Pt3TeS8 in #166 by r2SCAN+rVV10 -> modulus of rigidity (G) 21.0 GPa, Young's modulus (Y) 53.7 GPa, Poisson ratio 0.28, ρ_calc 6.40 g/cm³, K 29.6 GPa, AU 5.4
Tc3Se4F in #2 by r2SCAN+rVV10 -> magnetic moment 0.00 Bohr magnetons per atom
RuMgLa2Ca in #123 by DFT (r2SCAN) -> Bader partial charge averaged over Ca sites 0.84 e, Bader partial charge averaged over La sites 0.72 e, Bader partial charge averaged over Mg sites 0.88 e, Bader partial charge averaged over Ru sites -2.97 e
PdCuBiS3 in #19 by hybrid DFT (HSE06) -> calculated direct band gap 1.33 eV, calculated band gap in the presence of spin-orbit coupling 1.13 eV, calculated smallest same-k valence-to-conduction gap with SOC 1.15 eV